Computed values

According to GGA-PBE, LuSbN2F2 (space group P-4m2) (remark: doubtful) has a directional harmonic mean hole mass ⟨1/mh*⟩⁻¹ of 2.521 m₀. According to GGA-PBEsol, monoclinic hafnium dioxide (+1.2% biaxial strain in the (001) plane) (remark: doubtful) has a directional harmonic mean hole mass ⟨1/mh*⟩⁻¹ of 2.507 m₀ and an E_strain of 4.184 meV/atom. According to GGA-PBE, ordered BaIn0.5Ga0.5O2F (space group I4/mmm) (remark: doubtful) has a directional harmonic mean hole mass ⟨1/mh*⟩⁻¹ of 1.022 m₀. According to GGA-PBEsol, ordered Sn0.125Si0.875C (space group R3m) (+3.6% shear strain between [0001] and [1-100]) has a directional harmonic mean hole mass ⟨1/mh*⟩⁻¹ of 0.613 m₀, an E_strain of 6.098 meV/atom and a shear stress σs of 4.910 GPa.